First-principles data

clinoenstatite-type magnesium metagermanate by r²SCAN+rVV10 → density 4.47 g/cm3, decomposition energy (negative if stable) 3 meV/atom, cohesive energy 5.29 eV per atom; vs experiment: MgGeO3 (ilmenite, R-3): density 4.97 g/cm³
CsTaF$_6$ (cesium hexafluorotantalate) (Pa$\bar{3}$) by r²SCAN → high-frequency dielectric constant 2.06, lowest optical phonon frequency at Γ 14 cm⁻¹, highest Γ-point phonon frequency including LO–TO splitting 686 cm⁻¹
InCl$_3$ (indium(III) chloride) (P6$_3$/mmc) by rev-vdW-DF2 → net magnetic moment μ 0.00 μ_B/atom
CaIrB (Cmce) by GGA-PBE → density 7.40 g/cm3, decomposition energy (negative if stable) 31 meV/atom, cohesive energy 5.70 eV per atom, DOS at E$_F$ 0.32 per eV per atom
SrZn$_4$Al (Cmmm) by r²SCAN → volume 18.5 Å3/atom
TlLaCd$_3$Se$_5$ (R3m) by r²SCAN+rVV10, averaged at 300 K → direction-averaged hole mass 0.79 m_e
SrYRh4 (F-43m) by r²SCAN → density 8.95 g/cm3, cohesive energy 5.13 eV per atom, DOS at E$_F$ 0.687 per eV per atom
Ga (gallium) (Imma) by r²SCAN → density 6.10 g/cm3, cohesive energy 2.72 eV per atom, DOS at E$_F$ 0.27 per eV per atom; vs experiment: Ga (Cmce): cohesive energy 277 kJ/mol (enthalpy of atomisation); Ga (orthorhombic, Cmce): density 5.904 g/cm³
Bi$_2$PoSe$_2$ (R$\bar{3}$m) by r²SCAN+D4 → density 8.15 g/cm3, decomposition energy (negative if stable) 78 meV/atom
ZrTiCu (I4mm), element: Cu by r²SCAN+rVV10 → main component V$_{zz}$ of the copper EFG tensor -3.96 10²¹ V/m², EFG asymmetry parameter η at Cu 0.00, ⁶³Cu nuclear quadrupole coupling constant (NQCC) 21.09 MHz, quadrupole resonance frequency ν$_{NQR}$ of ⁶³Cu 10.54 MHz
Nb$_2$V$_3$Ga (R$\bar{3}$m) by r²SCAN → signed spin polarisation of the current (majority +, minority −) 0.0 %, lowest plasma frequency ω$_p$ along any direction 3.04 eV, max. eigenvalue of the ω$_p$ tensor 3.04 eV, resistivity × mean free path (ρλ) 13.5 10⁻¹⁶ Ω m², resistivity–mean free path product along the most favorable axis 13.0 10⁻¹⁶ Ω m², resistivity × electron MFP, worst axis 14.6 10⁻¹⁶ Ω m²
CsSn$_2$SbS$_4$ (R$\bar{3}$m) by r²SCAN+rVV10 → net magnetic moment μ 0.00 μ_B/atom
NbO$_2$Br (niobium dioxide bromide) (Ama2) by r²SCAN+rVV10 → formation energy per atom -2.34 eV per atom
HfNbH$_3$ (R3m) by r²SCAN with spin-orbit coupling → mean spin-splitting energy ⟨ΔE⟩ at E$_F$ (r²SCAN) 7 meV
Li$_6$GeSi (Imma) by r²SCAN → net magnetic moment μ 0.00 μ_B/atom
3R-tantalum diselenide by r²SCAN+rVV10 → width of the transparency window above the lowest plasmon 0.54 eV, energy width of the hyperbolic regime 0.24 eV, metric chroma (C*) 4, CIELAB L* 62, color coordinate a* 1, color coordinate b* -4